reaction Rh(hfac)(CO)2(g) + 11/2 H2(g) → Rh(s) + CF3CHO(g) + 3 CO(g) + 2 CH4(g) + 3 HF(g), hfac: hexafluoroacetylacetonate by r2SCAN+rVV10//rev-vdW-DF2 (remark: this method missed its lab check, putting depositions too far uphill) -> electronic contribution to the reaction energy -1.03 eV, Gibbs reaction energy at 200 °C, all gases at 1 bar each -2.96 eV, Gibbs reaction energy at 300 °C, all gases at 1 bar each -3.47 eV, Gibbs reaction energy at 400 °C, all gases at 1 bar each -3.96 eV
the gas-phase dissociative ionization e⁻ + MoCl4(OtBu) → MoCl4 + OtBu⁺ (rearranged) + 2 e⁻ by ωB97M-V//ωB97X-D3(BJ) (remark: not checked against measurements) -> 0 K thermochemical limit for the reaction 8.24 eV
gaseous Ni(NMe2)2, name: bis(dimethylamido)nickel by B2GP-PLYP-D3(BJ)//ωB97X-D3(BJ) (remark: not checked against measurements) -> vertical detachment energy (VDE) of the anion 1.96 eV
otherwise clean 2×1-reconstructed Ge(001) with the first atom's dimer partner replaced by one Sb atom, reaction H* + H* → H2(g) (recombinative desorption) at neighbouring atoms of two dimers in one row (Ge-H and Ge-H), cell cross-section 2.56 nm² parallel to the surface by r2SCAN+rVV10 (remark: not checked against measurements) -> overall reaction energy, products separated 1.31 eV, E_rxn, adsorbed final state, no desorption 1.25 eV, E_des of the gaseous product 0.06 eV
tetragonal P4mm PbTiO₃(001) ferroelectric capacitor with Pt(001) electrodes under short-circuit boundary conditions, 17 cation planes thick, ending in TiO2, fcc Pt strained to fit the film, abrupt single-domain model, with Zr in place of all the outermost cations at its top interface, polarized toward the top interface by HSE06 band edges on the r2SCAN+rVV10 line-up (remark: this method missed its lab check; a band edge is near the Fermi level in r2SCAN+rVV10, so carriers may spill into the film) -> E_C − E_F at the interface that the polarisation points away from 1.55 eV, electron barrier Φ_e at the interface with positive bound polarization charge 2.29 eV, E_F − E_V at the interface that the polarisation points away from 1.42 eV, hole Schottky barrier height with polarization pointing toward the interface 0.68 eV
PCH₃(a) → CH₃(a) + P(a) on the Al-terminated (001) face of θ-CuAl₂ by r2SCAN+rVV10//rev-vdW-DF2 (remark: not checked against measurements) -> reaction energy with each species adsorbed separately -0.37 eV
Ru-Al compound RuAl in Pm3̄m, silicon diffusing by the vacancy mechanism, on the Al sublattice, in a pair with one Al vacancy by optB86b-vdW on r2SCAN geometries (remark: the same calculation in r2SCAN missed its lab check; a structure wasn't relaxed in its final electronic state; an upper bound; the vacancy wasn't relaxed in its final electronic state) -> diffusion activation energy at constant vacancy concentration 2.92 eV
the gas-phase insertion RhCl(CO)2 + SiCl2 → Rh(SiCl3)(CO)2 by CCSD(T)//ωB97X-D3(BJ) (remark: the same calculation in ωB97M-V missed its lab check on transition metals' reaction enthalpies) -> enthalpy change of the reaction at 298 K -225.2 kJ/mol
gaseous ZnMe(SiH3), name: methyl(silyl)zinc by B2GP-PLYP-D3(BJ)//ωB97X-D3(BJ) (remark: not checked against measurements) -> VIE 9.04 eV, first adiabatic ionization energy 8.51 eV
perovskite (SrTiO₃)_4 cell with Al occupying 1 and Ta occupying 1 of the Ti positions, most stable configuration found, cell and ions fully relaxed, P4/m symmetry by r2SCAN+rVV10 (remark: not checked against measurements) -> effective co-ordination number of tantalum 6, greatest distance of any Ta atom from its ideal site 0.00 angstrom, mean aluminum–ligand distance 1.925 angstrom, shortest Al bond length 1.919 angstrom, effective co-ordination number of aluminum 6, greatest distance of any Al atom from its ideal site 0.00 angstrom
gaseous Co(OAc)3 by PBE0-D3(BJ) -> interatomic distance between the central cobalt atom and the oxygen atom of the ligand 1.908 angstrom, q_IAO of the central Co 1.33 e, QTAIM charge on the central Co 1.51 e
diamond cubic Si, germanium in an interstitial position (Geᵢ), spin state with total moment 0 μB for defect charge 0 and 1 μB for defect charge -1 by HSE06 hybrid DFT (remark: one charge would lose its carrier to a band) -> total mass-weighted distortion ΔQ (0/-1) 1.07 amu^½ Å, maximum ionic displacement between the 0 and -1 charge states 0.07 angstrom
O vacancy in the vicinity of the a-InGaZnO₄/a-SiO₂ interface (model no. 2), interface 2, depth 1.3 Å into a-InGaZnO₄, CN(In) = 2, CN(Zn) = 1, Fermi energy at the a-InGaZnO₄ VBM, molecular O₂ as reference by HISS (remark: one site in one model; not checked against measurements) -> formation energy (q = 0) 3.63 eV
step in which adsorbed CCCCHO and adsorbed O react to give adsorbed CCCCO and adsorbed OH on Ru(101̄1) by optB88-vdW//rev-vdW-DF2 (remark: the same calculation in rev-vdW-DF2 missed its lab check) -> energy barrier measured from the isolated adsorbed reactants 2.06 eV
Hf in P6₃/mmc, γ-line for a rigid shift of 1/3[1̄1̄23] on the (112̄2) plane by r2SCAN meta-GGA (remark: not checked against measurements) -> unstable SFE with out-of-plane relaxation only 1318 mJ/m², u_max/u_slip on the γ-line, with relaxation only perpendicular to the slip plane 0.69, maximum restoring stress, relaxation along the plane normal only 12.49 GPa
Ge in Fd3̄m, Ar interstitial at the (111) CTB, charge state 0, relative to its most stable bulk site by PBEsol on rescaled r2SCAN geometries (VASP) (remark: not checked against measurements) -> relative energy of the site adjacent to 6 germanium atoms at a distance of 0.0 Å from the middle of the fault -1.296 eV
(101) face of alpha-cristobalite SiO₂ carrying 4.9 hydroxyls per square nanometre as single silanols, N atom (in C6H17N2OZr; bonded to 2 C and Zr; one of 2 alike) of the adsorbed product of the step O-Zr(NEtMe)3* + H2O → O-Zr(NEtMe)2(OH)* + HNEtMe (earlier: Zr(NEtMe)4 binds at O-H and loses NEtMe as HNEtMe), adsorption density 0.61 nm⁻² by r2SCAN on r2SCAN+rVV10 geometries (remark: the product may have lower forms) -> ground-state Bader charge of N -1.29 e, Bader atomic charge q(N) in the core-hole final state, hole charge counted -1.21 e, increase in the adsorbate's Bader electron population with the core hole (an overestimate of the charge transfer) 0.12, CLS_max − CLS_min for N 1s over like atoms (initial state) 0.20 eV
gas-phase abstraction from Zn(C₂H₅)₂ by OH to form Zn(C₂H₄)(C₂H₅) and H₂O by transition-state theory with Eckart tunneling on PW6B95-D3(BJ)//ωB97X-D3(BJ) (remark: in ωB97M-V at 300 °C it's limited by collisions, so only an upper bound; overstated, as the saddle lies below the reactants) -> log10 of the bimolecular rate constant in cm³/(molecule·s) at 100 °C (high-pressure limit) -9.2, log10 of the bimolecular rate constant in cm³/(molecule·s) at 200 °C (high-pressure limit) -9.2, log10 of the bimolecular rate constant in cm³/(molecule·s) at 300 °C (high-pressure limit) -9.2, log10 of the bimolecular rate constant in cm³/(molecule·s) at 400 °C (high-pressure limit) -9.1
a 4-atom Mo cluster on bare C54-TiSi2(001), lowest form found, unreacted with the surface by DFT (PBEsol) (remark: the same calculation in r2SCAN+rVV10 missed its lab check; rests on an intact structure that is metastable against reacting with the surface; the thin slab distorts; the surface is metastable, as it has a lower form) -> cluster binding energy per atom vs. separated adatoms on the surface (positive = bound) 0.88 eV, binding energy of one atom to the rest of the adsorbed cluster, relative to an isolated adatom (positive if bound) 1.76 eV, E_form per atom (vs. bulk metal) 1.21 eV, E_b/n relative to isolated gas-phase atoms (positive = bound) 5.91 eV, dissociation energy into adsorbed 2-atom and 2-atom clusters 1.84 eV
AbC AcB-stacked antiparallel bilayer PtSe₂, -2% in-plane biaxial strain, sites labeled bottom to top, uppercase for anions and lowercase for cations by optB86b-vdW (remark: not checked against measurements) -> E_VBM − E_vac (top side) -5.226 eV, conduction-band minimum (CBM) measured from the upper-surface vacuum level -4.600 eV
an O vacancy holding one H in amorphous In-Ga oxide (In:Ga = 2:1), mean over sites by r2SCAN + transition-state theory (remark: a learned potential made the glass; not checked against measurements; in r2SCAN it would probably ionise first at some sites) -> log10 hopping rate [s⁻¹], metal-bound H to OH, lowest-E_a hop, charge state +1, 100 °C -1.9, log10 hopping rate [s⁻¹], metal-bound H to OH, lowest-E_a hop, charge state +1, 250 °C 2.3, log10 hopping rate [s⁻¹], metal-bound H to OH, lowest-E_a hop, charge state +1, 400 °C 4.8
short-circuited TiN(111)/Hf₀.₅Zr₀.₅O₂(001)/TiN(111) capacitor with a polar Pca2_1 film and Ti-terminated electrodes, 8 cation planes thick, ordered alloy, rock-salt TiN strained to fit the film, abrupt single-domain model, polarization counted from cubic fluorite, polarized from bottom to top, with one O vacancy between cation planes 4 and 5 from the bottom, on a site that is threefold in the bulk, one per 79 Å², neutral cell, planes counted from the interface that the polarization points away from by r2SCAN+rVV10 (remark: not checked against measurements; the film became distorted at an interface) -> LDOS at E_F (cation plane 1) 0.24 per eV per cation, LDOS at E_F (cation plane 2) 0.014 per eV per cation, LDOS at E_F (cation plane 3) 0.0020 per eV per cation, LDOS at E_F (cation plane 4) 0.00047 per eV per cation, LDOS at E_F (cation plane 5) 0.0013 per eV per cation, LDOS at E_F (cation plane 6) 0.015 per eV per cation
wurtzite Al0.67Sc0.33N with C on 2.08% of the anion sites and O on 2.08% of the anion sites, stress-free, one quasi-random Al32Sc16CN46O cell, single domain by r2SCAN+rVV10 (remark: this method missed its lab check) -> piezoelectric coefficient d33 21.9 pm/V, piezoelectric coefficient d31 -7.8 pm/V, piezoelectric coefficient d15 -2.3 pm/V, thin-film piezoelectric coefficient d33,f along c, substrate-clamped 12.06 pm/V
2H-WSe₂ (space group P63/mmc) with Ta replacing 4.17% of the W atoms (6.7×10²⁰ cm⁻³), layered crystal in bulk form, neutral dopant superlattice, r2SCAN+rVV10 cell parameters of the undoped host, SOC excluded by HSE06 on r2SCAN+rVV10 geometries (remark: not checked against measurements) -> energy of the conduction valley at 0.25 of the way from K to H relative to the band edge (undoped host) 0.256 eV, change on doping in the energy of the conduction valley at 0.25 of the way from K to H relative to the band edge 0.016 eV, depth of the valence valley at K below the valence band edge (undoped host) 0.190 eV, change on doping in the depth of the valence valley at K below the valence band edge -0.026 eV